First-principles data

[DFT (r2SCAN)] CaAgZnGa2 (space group I-4m2): intraband plasma frequency = 6.38 eV, vF,rms = 8.65 ×10⁵ m/s, ρλ = 10.9 ×10⁻¹⁶ Ω m², minimum plasma energy ħω_p = 5.98 eV, maximum Drude plasma frequency = 7.10 eV, resistivity × MFP along the best axis = 9.88 ×10⁻¹⁶ Ω m²
[r²SCAN shifted to the HSE06 gap] Cs3SmSb2O6 (space group No. 164) (remark: 4f levels left out): E_onset (direct absorption, α = 1/μm) = 3.93 eV, calculated energy difference ΔE (absorption onset minus band gap) = 0.02 eV, E_onset (direct absorption, α = 10/μm) = 4.30 eV, direct absorption coefficient at 589 nm = 0.00 per μm, limiting efficiency of a 0.5-micrometre-thick solar cell based on the direct absorption spectrum = 0.1 %
[r²SCAN+rVV10] C9H13FN6O3 (space group P-1): average C Bader charge = 0.87 e, average H Bader charge = 0.36 e, average O Bader charge = -1.27 e, average N Bader charge = -1.34 e, average F Bader charge = -0.68 e
[DFT (r2SCAN)] LaSc2Pt2 (space group No. 139): absorption cross section per unit volume of a small sphere in water from 400 to 700 nm = 24 μm²/μm³, absorption cross section per unit volume of a small sphere in water from 700 to 1350 nm = 5.5 μm²/μm³
[DFT (r2SCAN)] Ti6PdSe2 (space group P-62m): ε′(633 nm) = -4.3, imaginary part of the dielectric function at 633 nm = 25
[DFT (r2SCAN)] Zr3Fe4Si4 (space group No. 71): C11 = 277 GPa, C12 = 99.2 GPa, C13 = 85.2 GPa, C22 = 274 GPa, C23 = 65.0 GPa, C33 = 316 GPa
[DFT (r2SCAN)] BaNi3As2 (space group No. 12): spectral width of the hyperbolic regime = 0.00 eV, absorptive part ε2 of the interband dielectric function averaged from 800 to 2500 nm = 29
[DFT (r2SCAN)] SrCa2Pd2 (space group No. 127): spectral width of the hyperbolic regime = 0.00 eV, absorptive part ε2 of the interband dielectric function averaged from 800 to 2500 nm = 36